PBEsol + Boltzmann transport with a constant mean free path predicts that VIr<sub>3</sub> (Pm-3m) (r2SCAN-relaxed structure) (remark: the same calculation in r2SCAN missed its lab check) has an ordinary weak-field Hall coefficient at 295 K (negative if electron-like) of 0.526 ×10⁻¹⁰ m³/C.

LAK + Boltzmann transport with a constant mean free path gives MoZn<sub>7</sub> (Fm-3m) (r2SCAN-relaxed structure) (remark: the same calculation in r2SCAN missed its lab check) an ordinary weak-field Hall coefficient at 295 K (negative if electron-like) of -2.60 ×10⁻¹⁰ m³/C.

PBEsol + Boltzmann transport with a constant mean free path predicts that CrB-type strontium monosilicide (DFT-r2SCAN optimised structure, c<sub>0</sub> < a<sub>0</sub> < b<sub>0</sub>) (remark: the same calculation in r2SCAN missed its lab check; the mean Hall coefficient's sign depends on the scattering that is assumed; so anisotropic that a polycrystal's value can lie far from the mean) has an ordinary weak-field Hall coefficient at 295 K (negative if electron-like) (field along a) of -14.9 ×10⁻¹⁰ m³/C, an ordinary weak-field Hall coefficient at 295 K (negative if electron-like) (field along b) of 8.90 ×10⁻¹⁰ m³/C, an ordinary weak-field Hall coefficient at 295 K (negative if electron-like) (field along c) of 0.613 ×10⁻¹⁰ m³/C and an ordinary weak-field Hall coefficient at 295 K (negative if electron-like) (averaged over directions) of -1.79 ×10⁻¹⁰ m³/C.

LAK + Boltzmann transport with a constant relaxation time predicts that ScNi<sub>2</sub>Si<sub>2</sub> (I4/mmm) (r2SCAN-relaxed structure) (remark: the same calculation in r2SCAN missed its lab check on Hall coefficients for a constant mean free path) has an ordinary weak-field Hall coefficient at 295 K (negative if electron-like) (field along a) of 1.33 ×10⁻¹⁰ m³/C, an ordinary weak-field Hall coefficient at 295 K (negative if electron-like) (field along c) of -1.16 ×10⁻¹⁰ m³/C and an ordinary weak-field Hall coefficient at 295 K (negative if electron-like) (averaged over directions) of 0.497 ×10⁻¹⁰ m³/C.

r2SCAN + Boltzmann transport with a constant relaxation time predicts that Zr<sub>3</sub>Rh<sub>5</sub> (Cmcm) (r2SCAN-relaxed structure, b < c < a) (remark: this method missed its lab check on Hall coefficients for a constant mean free path; a component's sign depends on the scattering that is assumed) has an ordinary weak-field Hall coefficient at 295 K (negative if electron-like) (field along a) of 3.63 ×10⁻¹⁰ m³/C, an ordinary weak-field Hall coefficient at 295 K (negative if electron-like) (field along b) of 2.31 ×10⁻¹⁰ m³/C, an ordinary weak-field Hall coefficient at 295 K (negative if electron-like) (field along c) of 3.06 ×10⁻¹⁰ m³/C and an ordinary weak-field Hall coefficient at 295 K (negative if electron-like) (averaged over directions) of 3.00 ×10⁻¹⁰ m³/C.

LAK + Boltzmann transport with a constant relaxation time predicts that δ-Ni<sub>3</sub>Sb (r²SCAN meta-GGA geometry, axes labelled b, c, a from longest to shortest) (remark: the same calculation in r2SCAN missed its lab check on Hall coefficients for a constant mean free path) has an ordinary weak-field Hall coefficient at 295 K (negative if electron-like) (field along a) of 1.37 ×10⁻¹⁰ m³/C, an ordinary weak-field Hall coefficient at 295 K (negative if electron-like) (field along b) of -0.188 ×10⁻¹⁰ m³/C, an ordinary weak-field Hall coefficient at 295 K (negative if electron-like) (field along c) of 0.166 ×10⁻¹⁰ m³/C and an ordinary weak-field Hall coefficient at 295 K (negative if electron-like) (averaged over directions) of 0.450 ×10⁻¹⁰ m³/C.

r2SCAN+SOC + Boltzmann transport with a constant mean free path gives C15 Al<sub>2</sub>Y (r2SCAN-relaxed structure) (remark: the same calculation in r2SCAN missed its lab check) an ordinary weak-field Hall coefficient at 295 K (negative if electron-like) of 2.21 ×10⁻¹⁰ m³/C.

r2SCAN + Boltzmann transport with a constant relaxation time predicts that tungsten hemiboride (W<sub>2</sub>B) (I4/mcm) (r2SCAN-relaxed structure) (remark: this method missed its lab check on Hall coefficients for a constant mean free path; the lattice has imaginary phonons at 295 K in one or more functionals) has an ordinary weak-field Hall coefficient at 295 K (negative if electron-like) (field along a) of -2.97 ×10⁻¹⁰ m³/C, an ordinary weak-field Hall coefficient at 295 K (negative if electron-like) (field along c) of -2.27 ×10⁻¹⁰ m³/C and an ordinary weak-field Hall coefficient at 295 K (negative if electron-like) (averaged over directions) of -2.74 ×10⁻¹⁰ m³/C.

LAK + Boltzmann transport with a constant relaxation time predicts that La<sub>4</sub>CoCd (F-43m) (r2SCAN-relaxed structure) (remark: the same calculation in r2SCAN missed its lab check on Hall coefficients for a constant mean free path) has an ordinary weak-field Hall coefficient at 295 K (negative if electron-like) of -23.9 ×10⁻¹⁰ m³/C.

HSE06 + Boltzmann transport with a constant mean free path predicts that Pd<sub>5</sub>Ga<sub>3</sub> (Pbam) (DFT-r2SCAN optimised structure, c<sub>0</sub> < a<sub>0</sub> < b<sub>0</sub>) (remark: the same calculation in r2SCAN missed its lab check; a component's sign depends on the scattering that is assumed) has an ordinary weak-field Hall coefficient at 295 K (negative if electron-like) (field along a) of -2.33 ×10⁻¹⁰ m³/C, an ordinary weak-field Hall coefficient at 295 K (negative if electron-like) (field along b) of -4.09 ×10⁻¹⁰ m³/C, an ordinary weak-field Hall coefficient at 295 K (negative if electron-like) (field along c) of -3.65 ×10⁻¹⁰ m³/C and an ordinary weak-field Hall coefficient at 295 K (negative if electron-like) (averaged over directions) of -3.36 ×10⁻¹⁰ m³/C.

r2SCAN + Boltzmann transport with electron-phonon scattering gives rock-salt TiN (Fm-3m) (remark: this method missed its lab check on Hall coefficients for a constant mean free path) an ordinary weak-field Hall coefficient at 295 K (negative if electron-like) of -0.938 ×10⁻¹⁰ m³/C and a phonon-limited Hall mobility at 295 K of 5.7 cm²/(V s).

r2SCAN + Boltzmann transport with a constant relaxation time gives NiPdTe (Pnma) (r2SCAN-relaxed structure, b < c < a) (remark: this method missed its lab check on Hall coefficients for a constant mean free path) an ordinary weak-field Hall coefficient at 295 K (negative if electron-like) (field along a) of -0.389 ×10⁻¹⁰ m³/C, an ordinary weak-field Hall coefficient at 295 K (negative if electron-like) (field along b) of -3.83 ×10⁻¹⁰ m³/C, an ordinary weak-field Hall coefficient at 295 K (negative if electron-like) (field along c) of 4.32 ×10⁻¹⁰ m³/C and an ordinary weak-field Hall coefficient at 295 K (negative if electron-like) (averaged over directions) of 0.033 ×10⁻¹⁰ m³/C.

PBEsol + Boltzmann transport with a constant relaxation time predicts that LiCu<sub>2</sub>P<sub>2</sub> (I4/mmm) (r2SCAN-relaxed structure) (remark: the same calculation in r2SCAN missed its lab check on Hall coefficients for a constant mean free path) has an ordinary weak-field Hall coefficient at 295 K (negative if electron-like) (field along a) of 2.31 ×10⁻¹⁰ m³/C, an ordinary weak-field Hall coefficient at 295 K (negative if electron-like) (field along c) of 1.35 ×10⁻¹⁰ m³/C and an ordinary weak-field Hall coefficient at 295 K (negative if electron-like) (averaged over directions) of 1.99 ×10⁻¹⁰ m³/C.

r2SCAN+SOC + Boltzmann transport with a constant relaxation time gives Ti<sub>2</sub>Rh<sub>6</sub>B (Fm-3m) (r2SCAN-relaxed structure) (remark: the same calculation in r2SCAN missed its lab check on Hall coefficients for a constant mean free path) an ordinary weak-field Hall coefficient at 295 K (negative if electron-like) of 2.99 ×10⁻¹⁰ m³/C.

r2SCAN+SOC + Boltzmann transport with a constant relaxation time predicts that filled skutterudite LaFe<sub>4</sub>P<sub>12</sub> (r2SCAN-relaxed structure) (remark: the same calculation in r2SCAN missed its lab check on Hall coefficients for a constant mean free path) has an ordinary weak-field Hall coefficient at 295 K (negative if electron-like) of 11.0 ×10⁻¹⁰ m³/C.

r2SCAN + Boltzmann transport with a constant mean free path predicts that NbSiAs (P4/nmm) (r2SCAN-relaxed structure) (remark: this method missed its lab check; the mean Hall coefficient's sign depends on the scattering that is assumed; the bands' parts of the mean Hall coefficient nearly cancel, so unequal scattering could change even its sign) has an ordinary weak-field Hall coefficient at 295 K (negative if electron-like) (field along a) of -8.56 ×10⁻¹⁰ m³/C, an ordinary weak-field Hall coefficient at 295 K (negative if electron-like) (field along c) of 17.6 ×10⁻¹⁰ m³/C and an ordinary weak-field Hall coefficient at 295 K (negative if electron-like) (averaged over directions) of 0.157 ×10⁻¹⁰ m³/C.

HSE06 + Boltzmann transport with a constant mean free path gives TiRuP (P-62m) (r2SCAN structure) (remark: the same calculation in r2SCAN missed its lab check; a component's sign depends on the scattering that is assumed; so anisotropic that a polycrystal's value can lie far from the mean) an ordinary weak-field Hall coefficient at 295 K (negative if electron-like) (field along a) of 4.06 ×10⁻¹⁰ m³/C, an ordinary weak-field Hall coefficient at 295 K (negative if electron-like) (field along c) of 8.47 ×10⁻¹⁰ m³/C and an ordinary weak-field Hall coefficient at 295 K (negative if electron-like) (averaged over directions) of 5.53 ×10⁻¹⁰ m³/C.

r2SCAN+SOC + Boltzmann transport with a constant relaxation time gives La<sub>6</sub>Pd<sub>13</sub>Zn<sub>4</sub> (Im-3m) (r2SCAN-relaxed structure) (remark: the same calculation in r2SCAN missed its lab check on Hall coefficients for a constant mean free path) an ordinary weak-field Hall coefficient at 295 K (negative if electron-like) of 7.46 ×10⁻¹⁰ m³/C.

r2SCAN + Boltzmann transport with a constant relaxation time gives Pd<sub>5</sub>Al<sub>3</sub> (Pbam) (DFT-r2SCAN optimised structure, c<sub>0</sub> < a<sub>0</sub> < b<sub>0</sub>) (remark: this method missed its lab check on Hall coefficients for a constant mean free path; a component's sign depends on the scattering that is assumed) an ordinary weak-field Hall coefficient at 295 K (negative if electron-like) (field along a) of 0.247 ×10⁻¹⁰ m³/C, an ordinary weak-field Hall coefficient at 295 K (negative if electron-like) (field along b) of -1.56 ×10⁻¹⁰ m³/C, an ordinary weak-field Hall coefficient at 295 K (negative if electron-like) (field along c) of -3.45 ×10⁻¹⁰ m³/C and an ordinary weak-field Hall coefficient at 295 K (negative if electron-like) (averaged over directions) of -1.59 ×10⁻¹⁰ m³/C.

LAK + Boltzmann transport with a constant mean free path predicts that Ni2In-type Zr<sub>2</sub>Al (r2SCAN-relaxed structure) (remark: the same calculation in r2SCAN missed its lab check; a component's sign depends on the scattering that is assumed) has an ordinary weak-field Hall coefficient at 295 K (negative if electron-like) (field along a) of 0.271 ×10⁻¹⁰ m³/C, an ordinary weak-field Hall coefficient at 295 K (negative if electron-like) (field along c) of 3.85 ×10⁻¹⁰ m³/C and an ordinary weak-field Hall coefficient at 295 K (negative if electron-like) (averaged over directions) of 1.46 ×10⁻¹⁰ m³/C.

r2SCAN + Boltzmann transport with a constant mean free path gives ZrGa<sub>2</sub> (Cmmm) (r²SCAN meta-GGA geometry, axes labelled b, c, a from longest to shortest) (remark: this method missed its lab check; a component's sign depends on the scattering that is assumed) an ordinary weak-field Hall coefficient at 295 K (negative if electron-like) (field along a) of 1.73 ×10⁻¹⁰ m³/C, an ordinary weak-field Hall coefficient at 295 K (negative if electron-like) (field along b) of 6.80 ×10⁻¹⁰ m³/C, an ordinary weak-field Hall coefficient at 295 K (negative if electron-like) (field along c) of 3.65 ×10⁻¹⁰ m³/C and an ordinary weak-field Hall coefficient at 295 K (negative if electron-like) (averaged over directions) of 4.06 ×10⁻¹⁰ m³/C.

r2SCAN + Boltzmann transport with a constant relaxation time predicts that L12 Ni3Ge (Pm-3m) (r2SCAN structure) (remark: this method missed its lab check on Hall coefficients for a constant mean free path; the mean Hall coefficient's sign depends on the scattering that is assumed) has an ordinary weak-field Hall coefficient at 295 K (negative if electron-like) of -8.86 ×10⁻¹⁰ m³/C.

PBEsol + Boltzmann transport with a constant relaxation time predicts that Lu<sub>5</sub>Ge<sub>3</sub> (P6<sub>3</sub>/mcm) (r2SCAN-relaxed structure) (remark: the same calculation in r2SCAN missed its lab check on Hall coefficients for a constant mean free path) has an ordinary weak-field Hall coefficient at 295 K (negative if electron-like) (field along a) of -18.2 ×10⁻¹⁰ m³/C, an ordinary weak-field Hall coefficient at 295 K (negative if electron-like) (field along c) of -32.3 ×10⁻¹⁰ m³/C and an ordinary weak-field Hall coefficient at 295 K (negative if electron-like) (averaged over directions) of -22.9 ×10⁻¹⁰ m³/C.

r2SCAN + Boltzmann transport with a constant relaxation time predicts that LuRhIn (Pnma) (r2SCAN structure, axes b < a < c) (remark: this method missed its lab check on Hall coefficients for a constant mean free path; so anisotropic that a polycrystal's value can lie far from the mean) has an ordinary weak-field Hall coefficient at 295 K (negative if electron-like) (field along a) of 3.81 ×10⁻¹⁰ m³/C, an ordinary weak-field Hall coefficient at 295 K (negative if electron-like) (field along b) of 4.99 ×10⁻¹⁰ m³/C, an ordinary weak-field Hall coefficient at 295 K (negative if electron-like) (field along c) of 3.53 ×10⁻¹⁰ m³/C and an ordinary weak-field Hall coefficient at 295 K (negative if electron-like) (averaged over directions) of 4.11 ×10⁻¹⁰ m³/C.